Calculated properties

[WC] (100)-oriented WPd3 surface (I4/mmm), 7.7-Å-thick slab: electronic DOS in a window of about ±0.2 eV centered on the Fermi energy = 0.785 states/eV per atom